When K2S (Fm-3m) (at 300 K) is calculated with r²SCAN+rVV10, the median free path ℓ of the phonons that carry heat is 26 nm, the median phonon group velocity (heat-carrying modes) is 2.3 km/s and the median lifetime of the phonons responsible for heat conduction is 8.9 ps. We ran r²SCAN with spin–orbit coupling on CuGePS (R3m, #160) (remark: The undoped crystal's own electrons and holes change the coefficient by 10 μV/K or more up to 10¹⁹ per cm³ at 300 K, up to 10²⁰ at 600 K and up to 10²⁰ at 900 K, and the second set's often at heavier doping and lower temperature too. Those values, of which some even have their sign reversed, hang on the gap, and on giving electrons and holes the same relaxation time. r2SCAN usually makes a gap too narrow. HSE06 gives these bands a gap of 0.63 eV) and found that its number density of carriers of each sign without doping at 300 K is 9.7e+18 cm^-3, its number density of carriers of each sign without doping at 600 K is 4.2e+19 cm^-3 and its number density of carriers of each sign without doping at 900 K is 9.5e+19 cm^-3. We ran r²SCAN on Cs2Sr2(CO3)3 (I2_13, #199) and found that its Fröhlich polaron constant α of conduction electrons is 9.64, its hole Fröhlich parameter αh is 18.5 and its effective LO phonon energy ħω_LO is 27 meV. When hole-type charge carriers in ScAl3N4 (Cm, #8) is calculated with r²SCAN with spin–orbit coupling, the max. power factor/τ (T = 300 K) is 18 ×10¹⁰ W/(m K² s), the max. power factor/τ (T = 600 K) is 29 ×10¹⁰ W/(m K² s) and the max. power factor/τ (T = 900 K) is 31 ×10¹⁰ W/(m K² s).